1. MoCl₅ adsorbate on a clean GaN(101̄0) substrate, coverage 1.01 per nm², reacted: split into MoCl3 (on Ga and N) and 2 × Cl (on Ga), 2 Mo-Cl bonds opened: RPBE-D3//r2SCAN+rVV10 (remark: not checked against measurements; other products may be lower) energy of reactive adsorption from the gas phase, negative for exothermic adsorption -4.76 eV
2. ZrCp(NMe2)3 adsorbed on Ge(100)-(2×1), with one H on each dimer atom, coverage 0.78 per nm², reacted: ZrC11H24N3 (with H from the surface, on Ge): ωB97M-V//r2SCAN+rVV10 (remark: not checked against measurements; other products may be lower) energy of reactive adsorption from the gas phase, negative for exothermic adsorption -1.16 eV